[SevenNet-l3i5+D3(BJ) (machine-learned potential)] Gd2O2Se (gadolinium oxyselenide) (P-3m1), -0.75% uniaxial strain along [0001]: lowest optical-branch frequency at the BZ center (negative for an imaginary mode) = 96.39 cm^-1
[SevenNet-0 (machine-learned potential)] Ti4C3N (Pm-3m): lowest optical-branch frequency at the BZ center (negative for an imaginary mode) = 209.0 cm^-1
[PBEsol] InSe (indium(II) selenide) (Pnnm): lowest optical-branch frequency at the BZ center (negative for an imaginary mode) = 36.65 cm^-1
[MACE-MPA-0 (machine-learned potential)] wurtzite cadmium(II) selenide: lowest optical-branch frequency at the BZ center (negative for an imaginary mode) = 34.80 cm^-1